First-principles data

We ran SevenNet-0 (machine-learned potential) on the lanthanum lutetium yttrium oxide LaLuY2O6 in P3m1 (remark: doubtful: the cell and its end members may not have kept one structure) and found that its energy of mixing from LaYO3 and LuYO3 in the P3m1 structure is 17.81 meV/atom.